We ran r2SCAN meta-GGA on the (110) Cu1 Fe1 Ga1 surface (P4/nmm, No. 129) and found that its specific surface energy is 1.3 J m⁻². When the (100) surface of HfOs (Pm-3m) is calculated with r2SCAN meta-GGA, the specific surface energy is 3.0 J m⁻². We ran r²SCAN+D4 on the (0001) C1 Y3 surface (R-3m, No. 166) and found that its specific surface energy is 0.9 J m⁻². We ran r²SCAN+rVV10 on the (11-20) Sb1 Tb1 Te3 surface (R3m, No. 160) and found that its specific surface energy is 0.6 J m⁻². When the (012) O3 Pb1 Sr1 surface (P-1, No. 2) is calculated with r2SCAN meta-GGA, the specific surface energy is 0.7 J m⁻². When the (121) Ag2 Be1 Ge1 S4 surface (I-4, No. 82) is calculated with r2SCAN meta-GGA, the specific surface energy is 0.5 J m⁻². We ran GGA-PBEsol on the (100) surface of Zr4Pd2O (Fd-3m) and found that its specific surface energy is 1.9 J m⁻². When the (011) H4 Mg1 Nd1 Ni4 surface (Pmn2_1, No. 31) is calculated with r2SCAN meta-GGA, the specific surface energy is 1.2 J m⁻². We ran r2SCAN meta-GGA on the (110) Mg1 O4 Sn1 Zn1 surface (P4_122, No. 91) and found that its specific surface energy is 1.4 J m⁻². We ran GGA-PBEsol on the (21-30) WC-type ZrSe surface and found that its specific surface energy is 1.7 J m⁻². We ran r2SCAN meta-GGA on the (01-15) Bi1 In1 Te1 surface (P-3m1, No. 164) and found that its specific surface energy is 0.3 J m⁻². We ran r2SCAN meta-GGA on the (104) Cu2 Ge2 Pr1 surface (I4/mmm, No. 139) and found that its specific surface energy is 1.2 J m⁻². We ran r2SCAN meta-GGA on the (001) Cu5 La2 Pd1 surface (Cmcm, No. 63) and found that its specific surface energy is 1.1 J m⁻². When the (110) ordered Cd0.5Zn0.5GeP2 surface (I-4, No. 82) is calculated with r2SCAN meta-GGA, the specific surface energy is 0.8 J m⁻². We ran r²SCAN+rVV10 on the (01-12) Br6 Mg1 Rb4 surface (R-3c, No. 167) and found that its specific surface energy is 0.3 J m⁻². We ran r²SCAN+rVV10 on the (210) surface of SrCaSn (Pnma) and found that its specific surface energy is 0.8 J m⁻².